[rev-vdW-DF2] Mo(PhEt)2 adsorbed on Mo(111), PhEt: ethylbenzene (remark: an adsorbate's ring lies on the surface, and has nearly left its metal; some starts fell apart, so it may be short-lived): net QTAIM charge on the adsorbate = -1.20 e, work function shift on adsorption at 1 adsorbate per 1.55 nm² = -0.78 eV
[HSE06 on r2SCAN geometries] amorphous In-Ga oxide (In:Ga = 1:5), In atom (bonded to 5 O at 2.06 to 2.21 Å), defect-free, quenched sample 5 (remark: such values missed their lab check, which had only other elements; a learned potential made the glass): C_Q (e²qQ/h) of ¹¹⁵In = -236 MHz
[RPBE//rev-vdW-DF2] elementary step Rh(1,3-cyclohexadiene)* + O* → Rh(cyclo[CH2CHCHCHCHCH])* + OH* over Rh(100), chd: 1,3-cyclohexadiene (remark: a lower path, on which other bonds change too, may exist): reaction barrier referenced to the separately adsorbed reactants = 0.97 eV
[r2SCAN+rVV10] 2×1 reconstruction of clean Si0.5Ge0.5(001), band of the Si-B stretch of BH2 bonded to Si (one mode per cell) at the reacting site after the step BH3(g) → BH2* + H* (at the two atoms of one dimer (bare Si and bare Si)), cell covering 2.5 square nanometres (remark: the product may have lower forms): ν̃_harm = 693 cm-1, vibrational wavenumber in the harmonic approximation with hydrogen exchanged for deuterium = 637 cm-1